Relaxed structures from a DFT study of interstitial V at the perfect 60° dislocation in Si (Fd-3m)

They can include metastable forms and reference structures, such as a clean host or a free molecule. Learned potentials proposed many of the starting structures, and made any amorphous part.

The defect in the dipole's cell (Si576V, charge +1, net moment 4 μB), relaxed in r2SCAN:
577
Lattice="18.2425 -18.9558 -1.0481 21.6862 18.9558 0.6063 0 0 15.3992" pbc="T T T"
Si 23.818 -0.405 -0.179
Si 25.957 0.441 -0.188
Si 17.626 -2.761 -0.06
Si 19.827 -16.198 0.008
Si 22.111 -15.398 0.021
Si 22.259 -5.926 0.049
Si 15.476 -3.596 0.007
Si 22.102 -3.561 -0.032
Si 24.31 -2.741 -0.011
Si 15.475 -15.425 0.057
Si 15.64 -13.078 0.133
Si 22.277 -13.031 0.07
Si 24.55 -12.27 0.111
Si 17.846 -12.245 0.085
Si 17.891 -9.887 0.105
Si 24.594 -9.876 0.109
Si 20.102 -9.083 0.081
Si 13.499 -6.829 0.144
Si 20.047 -6.721 0.05
Si 26.84 -6.652 0.123
Si 15.641 -5.948 0.086
Si 29.089 -3.312 0.142
Si 11.297 -3.178 0.142
Si 13.542 -9.147 0.174
Si 26.85 -9.078 0.168
Si 29.092 -5.765 0.187
Si 11.345 -9.885 0.335
Si 10.892 -0.93 0.33
Si 31.528 -2.642 0.351
Si 9.127 -6.141 0.481
Si 38.803 -0.424 0.514
Si 32.245 -0.335 0.472
Si 34.513 0.386 0.516
Si 6.911 -6.777 0.604
Si 9.143 -3.855 0.587
Si 34.94 2.717 0.707
Si 4.987 -2.744 0.754
Si 30.763 3.864 0.94
Si 33.036 6.761 0.871
Si 5.433 -0.409 0.967
Si 7.708 0.309 1.037
Si 1.15 0.415 0.973
Si 30.815 6.15 0.998
Si 8.4 2.618 1.133
Si 28.593 9.874 1.142
Si 29.046 0.9 1.156
Si 28.616 3.146 1.345
Si 10.842 3.288 1.342
Si 10.841 5.741 1.296
Si 26.433 6.822 1.34
Si 13.085 9.056 1.315
Si 26.395 9.14 1.309
Si 24.298 13.07 1.348
Si 17.676 5.911 1.434
Si 24.293 5.937 1.397
Si 13.094 6.631 1.361
Si 19.887 6.708 1.433
Si 19.835 9.071 1.401
Si 15.341 9.857 1.374
Si 22.045 9.879 1.376
Si 22.093 12.239 1.394
Si 15.387 12.252 1.371
Si 17.661 13.014 1.412
Si 24.453 15.422 1.416
Si 15.622 2.724 1.496
Si 22.306 2.746 1.545
Si 17.83 3.546 1.516
Si 24.453 3.585 1.48
Si 17.827 15.381 1.46
Si 20.112 16.189 1.472
Si 13.975 -0.457 1.674
Si 20.538 -0.414 1.729
Si 16.114 0.388 1.664
Si 22.715 0.405 1.738
Si 27.179 -0.301 1.759
Si 18.753 -15.397 1.939
Si 18.754 -3.568 1.881
Si 25.539 -3.502 1.945
Si 14.376 -2.807 1.926
Si 20.939 -2.761 1.87
Si 16.514 -16.238 1.962
Si 18.93 -13.037 1.999
Si 21.169 -12.236 1.995
Si 21.219 -9.869 2.005
Si 16.797 -9.095 2.035
Si 23.457 -9.081 2.022
Si 16.737 -6.742 2.011
Si 23.418 -6.702 1.986
Si 18.922 -5.927 1.967
Si 25.652 -5.887 2.024
Si 12.363 -3.906 2.046
Si 27.78 -2.614 2.003
Si 14.58 -12.26 2.066
Si 14.613 -9.923 2.094
Si 27.973 -9.924 2.112
Si 30.227 -6.624 2.136
Si 12.435 -6.188 2.122
Si 32.515 -5.885 2.243
Si 10.24 -9.167 2.301
Si 32.637 -3.499 2.283
Si 34.984 -2.767 2.345
Si 31.167 0.702 2.28
Si 10.231 -6.865 2.364
Si 35.505 -0.438 2.44
Si 8.123 -2.952 2.547
Si 37.772 0.38 2.454
Si 5.861 -5.958 2.551
Si 5.935 -3.632 2.647
Si 33.961 3.612 2.657
Si 10.845 -0.897 2.776
Si 31.763 2.922 2.762
Si 34.063 5.941 2.77
Si 2.19 -0.397 2.898
Si 4.478 0.406 2.936
Si 8.567 -0.67 2.958
Si 4.953 2.744 2.994
Si 29.714 6.833 2.979
Si 29.698 9.137 3.034
Si 7.3 3.464 3.06
Si 7.42 5.855 3.093
Si 27.55 6.049 3.242
Si 9.709 6.596 3.198
Si 11.961 9.898 3.221
Si 25.305 9.939 3.227
Si 12.15 2.623 3.322
Si 14.286 5.875 3.307
Si 16.52 6.69 3.346
Si 23.189 6.729 3.321
Si 16.481 9.07 3.309
Si 23.134 9.084 3.295
Si 18.719 9.857 3.326
Si 18.771 12.225 3.335
Si 25.341 12.265 3.259
Si 21.01 13.03 3.33
Si 25.551 2.793 3.422
Si 14.397 3.492 3.385
Si 27.636 3.723 3.38
Si 21.006 5.916 3.364
Si 21.185 15.391 3.387
Si 23.429 16.222 3.37
Si 12.69 0.305 3.502
Si 18.992 2.747 3.464
Si 21.174 3.558 3.45
Si 17.222 -0.424 3.631
Si 19.386 0.4 3.625
Si 23.925 -0.393 3.686
Si 26.092 0.487 3.688
Si 22.107 -3.555 3.816
Si 17.634 -2.766 3.796
Si 24.323 -2.741 3.84
Si 19.816 -16.195 3.855
Si 15.469 -15.43 3.898
Si 22.101 -15.393 3.868
Si 22.272 -13.028 3.918
Si 17.844 -12.249 3.933
Si 20.102 -9.083 3.928
Si 20.049 -6.718 3.896
Si 15.64 -5.955 3.941
Si 22.262 -5.922 3.897
Si 15.487 -3.601 3.851
Si 11.22 -2.998 3.856
Si 15.635 -13.076 3.969
Si 24.546 -12.267 3.958
Si 17.89 -9.888 3.953
Si 24.592 -9.875 3.956
Si 26.848 -9.078 4.016
Si 13.512 -6.87 4.048
Si 26.837 -6.653 3.971
Si 29.087 -5.767 4.032
Si 29.076 -3.317 3.983
Si 13.545 -9.181 4.052
Si 11.341 -9.906 4.195
Si 31.5 -2.649 4.19
Si 32.063 -0.317 4.218
Si 9.138 -6.1 4.318
Si 34.405 0.403 4.325
Si 6.921 -6.75 4.442
Si 9.136 -3.8 4.41
Si 38.805 -0.431 4.367
Si 5.012 -2.746 4.621
Si 34.93 2.727 4.551
Si 30.797 3.787 4.749
Si 33.02 6.741 4.733
Si 1.132 0.42 4.816
Si 5.536 -0.422 4.858
Si 30.806 6.086 4.86
Si 7.88 0.289 4.975
Si 8.434 2.625 4.993
Si 28.597 9.898 4.98
Si 26.424 6.86 5.132
Si 26.393 9.171 5.127
Si 10.858 3.296 5.2
Si 10.848 5.746 5.15
Si 24.296 5.944 5.241
Si 13.098 6.634 5.211
Si 13.088 9.059 5.166
Si 15.342 9.858 5.226
Si 22.046 9.879 5.228
Si 22.094 12.24 5.247
Si 15.39 12.251 5.224
Si 24.305 13.066 5.21
Si 15.612 2.724 5.344
Si 28.72 2.977 5.325
Si 24.444 3.589 5.332
Si 17.673 5.907 5.285
Si 19.886 6.705 5.286
Si 19.835 9.07 5.252
Si 17.663 13.012 5.262
Si 17.832 15.378 5.311
Si 24.469 15.421 5.281
Si 20.113 16.184 5.323
Si 22.299 2.752 5.388
Si 17.827 3.54 5.368
Si 13.844 -0.502 5.497
Si 16.01 0.376 5.498
Si 20.552 -0.414 5.56
Si 22.716 0.41 5.554
Si 18.76 -3.57 5.733
Si 20.942 -2.761 5.719
Si 27.247 -0.324 5.684
Si 16.505 -16.234 5.81
Si 18.749 -15.4 5.793
Si 18.927 -13.04 5.849
Si 21.167 -12.239 5.846
Si 23.415 -6.705 5.836
Si 18.93 -5.928 5.818
Si 12.291 -3.736 5.809
Si 25.537 -3.51 5.798
Si 14.378 -2.81 5.763
Si 14.6 -12.272 5.919
Si 21.217 -9.871 5.855
Si 16.803 -9.092 5.885
Si 23.456 -9.085 5.873
Si 16.746 -6.738 5.861
Si 12.387 -6.061 5.937
Si 25.649 -5.893 5.876
Si 27.785 -2.643 5.861
Si 14.632 -9.946 5.953
Si 27.974 -9.919 5.96
Si 30.226 -6.617 5.985
Si 10.244 -9.148 6.145
Si 32.514 -5.874 6.091
Si 32.635 -3.482 6.124
Si 10.223 -6.844 6.206
Si 34.982 -2.762 6.188
Si 35.465 -0.427 6.244
Si 31.37 0.638 6.237
Si 37.751 0.385 6.287
Si 5.88 -5.956 6.407
Si 8.185 -2.951 6.419
Si 29.093 0.879 6.411
Si 5.98 -3.626 6.512
Si 34.013 3.622 6.529
Si 31.832 2.921 6.585
Si 34.082 5.947 6.625
Si 2.168 -0.392 6.727
Si 4.438 0.419 6.745
Si 4.952 2.749 6.832
Si 29.704 6.866 6.805
Si 8.769 -0.727 6.915
Si 7.3 3.48 6.898
Si 7.419 5.866 6.937
Si 29.7 9.163 6.871
Si 9.709 6.603 7.045
Si 27.566 3.895 7.127
Si 27.504 6.179 7.059
Si 23.14 9.086 7.146
Si 11.962 9.903 7.07
Si 25.324 9.914 7.086
Si 25.36 12.251 7.114
Si 12.152 2.592 7.181
Si 14.393 3.482 7.238
Si 14.282 5.867 7.158
Si 21.015 5.915 7.215
Si 16.516 6.685 7.196
Si 23.198 6.733 7.17
Si 16.478 9.065 7.159
Si 18.716 9.854 7.175
Si 18.768 12.221 7.184
Si 21.005 13.027 7.181
Si 21.177 15.388 7.238
Si 23.414 16.227 7.213
Si 18.996 2.747 7.314
Si 25.556 2.792 7.257
Si 21.181 3.555 7.304
Si 17.22 -0.419 7.446
Si 12.753 0.278 7.425
Si 23.824 -0.403 7.522
Si 19.397 0.4 7.455
Si 25.965 0.443 7.513
Si 17.627 -2.76 7.638
Si 19.829 -16.198 7.702
Si 22.113 -15.399 7.718
Si 20.048 -6.719 7.749
Si 22.26 -5.924 7.748
Si 15.477 -3.595 7.706
Si 22.103 -3.56 7.666
Si 24.311 -2.74 7.685
Si 15.485 -15.425 7.765
Si 15.644 -13.076 7.83
Si 22.277 -13.031 7.768
Si 24.55 -12.27 7.81
Si 17.849 -12.243 7.785
Si 17.892 -9.885 7.803
Si 24.594 -9.876 7.807
Si 20.103 -9.082 7.78
Si 13.499 -6.828 7.843
Si 26.84 -6.652 7.821
Si 15.641 -5.947 7.785
Si 29.089 -3.312 7.841
Si 11.298 -3.178 7.841
Si 13.542 -9.146 7.87
Si 26.85 -9.078 7.867
Si 29.092 -5.765 7.886
Si 11.346 -9.885 8.043
Si 10.892 -0.93 8.03
Si 31.527 -2.642 8.053
Si 9.127 -6.141 8.179
Si 38.798 -0.423 8.212
Si 32.237 -0.333 8.163
Si 34.507 0.384 8.213
Si 6.912 -6.779 8.303
Si 9.143 -3.856 8.286
Si 34.956 2.713 8.423
Si 4.987 -2.745 8.454
Si 30.736 3.886 8.46
Si 33.039 6.76 8.578
Si 5.433 -0.41 8.666
Si 7.709 0.309 8.736
Si 1.147 0.415 8.671
Si 30.812 6.16 8.694
Si 8.399 2.618 8.831
Si 28.595 9.871 8.838
Si 29.042 0.919 8.864
Si 28.621 3.161 9.04
Si 10.842 3.288 9.041
Si 10.841 5.741 8.995
Si 26.436 6.822 9.036
Si 13.085 9.056 9.014
Si 26.396 9.14 9.007
Si 24.299 13.07 9.048
Si 17.676 5.911 9.133
Si 24.295 5.938 9.096
Si 13.093 6.63 9.059
Si 19.887 6.708 9.132
Si 19.835 9.071 9.1
Si 15.341 9.856 9.074
Si 22.045 9.879 9.076
Si 22.093 12.238 9.094
Si 15.387 12.25 9.07
Si 17.661 13.012 9.11
Si 24.454 15.421 9.117
Si 15.622 2.724 9.196
Si 22.311 2.748 9.245
Si 17.83 3.546 9.216
Si 24.461 3.586 9.178
Si 17.827 15.379 9.159
Si 20.111 16.189 9.176
Si 13.975 -0.457 9.374
Si 20.538 -0.413 9.428
Si 16.114 0.388 9.363
Si 22.715 0.406 9.437
Si 27.184 -0.299 9.465
Si 18.774 -15.387 9.638
Si 18.755 -3.566 9.58
Si 25.537 -3.501 9.642
Si 14.376 -2.807 9.625
Si 20.94 -2.76 9.569
Si 16.546 -16.235 9.654
Si 18.94 -13.028 9.697
Si 21.176 -12.231 9.694
Si 21.223 -9.864 9.704
Si 16.799 -9.092 9.734
Si 23.46 -9.079 9.721
Si 16.738 -6.739 9.71
Si 23.419 -6.699 9.685
Si 18.923 -5.925 9.666
Si 25.652 -5.886 9.723
Si 12.364 -3.905 9.745
Si 27.777 -2.616 9.698
Si 14.587 -12.253 9.762
Si 14.613 -9.916 9.792
Si 27.971 -9.927 9.811
Si 30.221 -6.632 9.835
Si 12.435 -6.187 9.821
Si 32.509 -5.896 9.944
Si 10.238 -9.16 10.001
Si 32.631 -3.512 9.977
Si 34.975 -2.782 10.044
Si 31.177 0.711 9.989
Si 10.23 -6.859 10.064
Si 35.524 -0.462 10.111
Si 8.123 -2.951 10.246
Si 37.776 0.386 10.157
Si 5.862 -5.96 10.25
Si 5.936 -3.634 10.347
Si 31.682 3.037 10.318
Si 33.977 3.609 10.365
Si 10.845 -0.897 10.475
Si 34.068 5.942 10.486
Si 2.188 -0.396 10.597
Si 4.477 0.407 10.635
Si 8.567 -0.669 10.657
Si 4.954 2.743 10.692
Si 29.713 6.834 10.677
Si 29.698 9.138 10.734
Si 7.3 3.464 10.758
Si 7.42 5.854 10.792
Si 27.547 6.059 10.946
Si 9.708 6.594 10.897
Si 11.959 9.893 10.921
Si 25.306 9.939 10.926
Si 12.149 2.623 11.022
Si 14.285 5.874 11.006
Si 16.52 6.689 11.045
Si 23.188 6.729 11.019
Si 16.48 9.069 11.009
Si 23.134 9.084 10.994
Si 18.719 9.856 11.025
Si 18.77 12.224 11.034
Si 25.342 12.265 10.958
Si 21.009 13.029 11.03
Si 25.559 2.798 11.122
Si 14.396 3.492 11.084
Si 21.175 3.558 11.149
Si 27.644 3.736 11.077
Si 21.006 5.916 11.064
Si 21.185 15.389 11.088
Si 23.428 16.222 11.07
Si 12.69 0.305 11.202
Si 18.992 2.747 11.162
Si 17.222 -0.423 11.33
Si 19.385 0.401 11.324
Si 23.923 -0.39 11.385
Si 26.089 0.489 11.387
Si 22.109 -3.551 11.515
Si 17.635 -2.766 11.495
Si 24.324 -2.738 11.539
Si 19.827 -16.194 11.556
Si 15.57 -15.357 11.597
Si 22.107 -15.391 11.569
Si 22.274 -13.027 11.618
Si 17.873 -12.22 11.632
Si 20.113 -9.071 11.628
Si 20.054 -6.71 11.596
Si 15.642 -5.953 11.641
Si 22.266 -5.916 11.597
Si 15.488 -3.599 11.551
Si 11.22 -2.998 11.555
Si 15.664 -13.019 11.671
Si 24.546 -12.268 11.657
Si 17.902 -9.868 11.653
Si 24.59 -9.877 11.656
Si 26.844 -9.084 11.715
Si 13.513 -6.866 11.748
Si 26.829 -6.663 11.671
Si 29.076 -5.786 11.732
Si 29.05 -3.342 11.678
Si 13.548 -9.176 11.752
Si 11.341 -9.891 11.895
Si 31.463 -2.699 11.884
Si 32.076 -0.395 11.903
Si 9.136 -6.096 12.017
Si 34.487 0.347 12.029
Si 6.921 -6.752 12.143
Si 9.135 -3.797 12.11
Si 38.81 -0.434 12.064
Si 35.104 2.709 12.229
Si 5.012 -2.746 12.32
V 32.716 2.125 12.277
Si 33.023 6.758 12.432
Si 1.133 0.423 12.515
Si 30.762 3.828 12.455
Si 5.534 -0.421 12.557
Si 30.809 6.119 12.573
Si 7.879 0.289 12.675
Si 8.433 2.624 12.693
Si 28.597 9.896 12.682
Si 26.42 6.863 12.835
Si 26.392 9.174 12.828
Si 10.857 3.295 12.9
Si 10.847 5.745 12.85
Si 24.293 5.945 12.941
Si 13.097 6.632 12.911
Si 13.086 9.056 12.866
Si 15.341 9.855 12.926
Si 22.046 9.878 12.927
Si 15.388 12.246 12.924
Si 22.095 12.239 12.946
Si 24.304 13.066 12.909
Si 15.611 2.724 13.043
Si 28.706 2.983 13.041
Si 24.445 3.59 13.032
Si 17.673 5.907 12.985
Si 19.886 6.705 12.985
Si 19.835 9.07 12.952
Si 17.661 13.009 12.962
Si 17.829 15.373 13.01
Si 24.469 15.421 12.98
Si 20.109 16.184 13.022
Si 22.299 2.752 13.086
Si 17.827 3.54 13.066
Si 13.843 -0.502 13.197
Si 16.01 0.376 13.198
Si 20.549 -0.415 13.259
Si 22.712 0.41 13.253
Si 18.759 -3.571 13.434
Si 20.942 -2.761 13.42
Si 27.238 -0.327 13.379
Si 16.525 -16.233 13.52
Si 18.762 -15.393 13.492
Si 21.172 -12.236 13.547
Si 23.415 -6.704 13.537
Si 18.929 -5.929 13.518
Si 12.291 -3.736 13.509
Si 25.534 -3.511 13.499
Si 14.378 -2.81 13.463
Si 18.934 -13.033 13.551
Si 14.595 -12.276 13.623
Si 21.219 -9.868 13.556
Si 16.801 -9.094 13.586
Si 23.457 -9.084 13.573
Si 16.745 -6.739 13.562
Si 12.387 -6.06 13.638
Si 25.649 -5.894 13.576
Si 27.781 -2.646 13.563
Si 14.626 -9.948 13.655
Si 27.972 -9.922 13.661
Si 30.222 -6.624 13.685
Si 10.24 -9.141 13.845
Si 32.509 -5.88 13.789
Si 32.63 -3.49 13.825
Si 10.221 -6.838 13.905
Si 34.976 -2.772 13.886
Si 31.351 0.591 13.943
Si 35.499 -0.446 13.971
Si 37.766 0.386 13.986
Si 5.879 -5.955 14.106
Si 8.185 -2.951 14.12
Si 29.078 0.885 14.105
Si 5.98 -3.625 14.211
Si 34.005 3.599 14.193
Si 34.071 5.934 14.31
Si 2.167 -0.392 14.426
Si 4.437 0.419 14.445
Si 31.756 2.945 14.395
Si 4.952 2.749 14.534
Si 29.698 6.864 14.521
Si 8.769 -0.726 14.615
Si 7.299 3.479 14.599
Si 7.419 5.865 14.637
Si 29.698 9.162 14.577
Si 9.708 6.601 14.746
Si 27.558 3.896 14.844
Si 27.497 6.179 14.761
Si 23.14 9.086 14.845
Si 11.96 9.899 14.771
Si 25.323 9.915 14.787
Si 25.359 12.252 14.814
Si 12.152 2.592 14.881
Si 14.393 3.482 14.938
Si 14.282 5.867 14.858
Si 21.013 5.915 14.915
Si 16.516 6.684 14.896
Si 23.196 6.733 14.871
Si 16.478 9.064 14.859
Si 18.716 9.854 14.875
Si 18.767 12.221 14.885
Si 21.005 13.026 14.879
Si 21.177 15.387 14.935
Si 23.413 16.227 14.912
Si 18.995 2.747 15.013
Si 25.55 2.791 14.959
Si 21.179 3.555 15.002
Si 17.22 -0.419 15.146
Si 12.753 0.278 15.125
Si 19.397 0.4 15.155
